{"compound": "indium aluminum oxide InAlO₂", "space_group": "No. 166", "system": "H interstitial (Hᵢ)", "method": "r²SCAN", "relaxation volume of one H interstitial [Å^3]": 11.7, "ΔM_tot of the cell on adding one H atom [μ_B]": 0.00}
{"compound": "rhombohedral LaAlO3", "space_group": "R-3c", "method": "the study of doping limits (r2SCAN, against HSE06's band edges)", "n-type doping limit below the CBM [eV]": 0.11, "p-type Fermi level limit above Ev [eV]": 0.91}
{"compound": "Sc6Ru5Zn", "space_group": "Immm", "method": "r²SCAN", "bulk modulus B0 [GPa]": 138}
{"compound": "Gd3AlO6", "space_group": "Cmc21", "system": "(110) surface", "method": "r2SCAN+rVV10", "surface energy [J m⁻²]": 1.27}